1. rhombohedral Sb2Te2Se(0001) covered by trigonal Zr5Te6(11-20): r²SCAN+rVV10 d_min (film–substrate) 2.88 angstrom, interfacial dipole energy -0.324 eV
2. Ge0.875Si0.125/ZnSe heterojunction on Ge(110): HSE06 + spin-orbit coupling valence-band edge of the first layer above that of the second layer 1.49 eV, calculated energy gap of the first layer 0.767 eV, calculated energy gap of the second layer 2.32 eV
3. rhombohedral Ni3Se2(10-11) contact to tetragonal Ba3In2O6(001), lattice match 2: r²SCAN+rVV10 with HSE06 band edges (remark: this method failed a lab check: a barrier's change between two metals on one substrate) n-type Schottky barrier height 0.155 eV, p-type Schottky barrier height 1.96 eV
4. orthorhombic InGaN2(100) [wurtzite (11-20)] covered by monoclinic V2Se9(110): r²SCAN+rVV10 ideal work of separation (W_sep) 0.935 J m-2, d_min (film–substrate) 1.76 angstrom, interfacial dipole energy 0.636 eV
5. GaSe(0001) (P6_3/mmc) covered by hexagonal ZrB2(0001): r²SCAN+rVV10 d_min (film–substrate) 2.67 angstrom, interfacial dipole energy 0.0278 eV
6. cubic InP(110) covered by rhombohedral Ni3S2(10-11): r²SCAN+rVV10 d_min (film–substrate) 2.24 angstrom, interfacial dipole energy 0.00940 eV
7. P-6m2 MoP(10-10) on P-1 Ca2V2O7(101): r²SCAN+rVV10 d_min (film–substrate) 1.65 angstrom, interfacial dipole energy 1.73 eV
8. single-layer MoSSe (Se side down) on a CoSi2(111) electrode: r²SCAN+rVV10 with HSE06 band edges (remark: this method failed a lab check: a barrier's change between two contacts, against spectra) n-type Schottky barrier height 1.37 eV, p-type Schottky barrier height 0.581 eV
9. trigonal Pd3P2S8(0001) covered by fcc Pt(111): r²SCAN+rVV10 (remark: this method failed a lab check: work of separation) ideal work of separation (W_sep) 1.64 J m-2
10. TaN(10-10) (P-6m2) contact to cubic ZnSe(110): r²SCAN+rVV10 with HSE06 band edges (remark: this method failed a lab check: a barrier's change between two metals on one substrate) n-type Schottky barrier height 1.83 eV, p-type Schottky barrier height 0.516 eV
11. Cd0.0625Mg0.9375Se/In0.5625Al0.4375As0.9375P0.0625 on Cd0.0625Mg0.9375Se(110): HSE06 + spin-orbit coupling (remark: this method failed a lab check: barrier for electrons) conduction-band edge of the second layer above that of the first layer -0.546 eV
12. cubic HfO2(110) covered by fcc Ag(111), lattice match 2: r²SCAN+rVV10 d_min (film–substrate) 2.43 angstrom, interfacial dipole energy 0.932 eV
13. cubic Rb2Te(111) covered by tetragonal Sn(101): r²SCAN+rVV10 (remark: this method failed a lab check: work of separation) ideal work of separation (W_sep) 0.348 J m-2
14. trigonal GaPO4(0001) covered by CsCl-type NdHg(111): r²SCAN+rVV10 d_min (film–substrate) 2.26 angstrom, interfacial dipole energy -0.854 eV
15. P63/mmc Re(0001) on Fd-3m ZrMo2(111): r²SCAN+rVV10 ideal work of separation (W_sep) 5.41 J m-2, d_min (film–substrate) 2.58 angstrom, contact potential 0.505 eV
16. P-6m2 TaN(10-11) on Cmc21 MoP2(111), fit 2: r²SCAN+rVV10 ideal work of separation (W_sep) 3.82 J m-2, d_min (film–substrate) 2.49 angstrom, contact potential -0.653 eV
17. orthorhombic Si2CN4(100) covered by hexagonal Ru(0001): r²SCAN+rVV10 (remark: this method failed a lab check: work of separation) ideal work of separation (W_sep) 2.04 J m-2
18. C2/c PrNbO4(110) on Fm-3m Li3Sb(100): r²SCAN+rVV10 ideal work of separation (W_sep) 1.63 J m-2, d_min (film–substrate) 1.82 angstrom, interfacial dipole energy -1.18 eV
19. fergusonite NdNbO4(010) covered by rhombohedral Bi2Te3(0001): r²SCAN+rVV10 ideal work of separation (W_sep) 0.343 J m-2, d_min (film–substrate) 3.22 angstrom, interfacial dipole energy -0.0935 eV
20. monoclinic InGa3N4(010) [wurtzite (11-20)] deposited on Ruddlesden-Popper Ba2ZrS4(001): r²SCAN+rVV10 with HSE06 band edges valence-band edge of the film above that of the substrate -0.0123 eV, conduction-band edge of the film above that of the substrate 0.813 eV
21. tetragonal Ba2SnO4(001) deposited on tetragonal MgF2(100): r²SCAN+rVV10 with HSE06 band edges valence-band edge of the film above that of the substrate 6.65 eV, conduction-band edge of the film above that of the substrate 1.44 eV
22. Ga2AsSb(001) covered by Cu: r2SCAN meta-GGA specific interfacial energy 0.808 J m-2
23. fcc Al(100) contact to rhombohedral NaRhO2(10-14): r²SCAN+rVV10 with HSE06 band edges (remark: this method failed a lab check: a barrier's change between two metals on one substrate) n-type Schottky barrier height 1.27 eV, p-type Schottky barrier height 1.98 eV
24. Sn0.0625Si0.9375/Ge0.71875Si0.28125 heterojunction on Si(001): HSE06 + spin-orbit coupling conduction-band edge of the second layer above that of the first layer 0.284 eV, valence-band edge of the first layer above that of the second layer -0.499 eV, calculated energy gap of the first layer 0.846 eV, calculated energy gap of the second layer 0.630 eV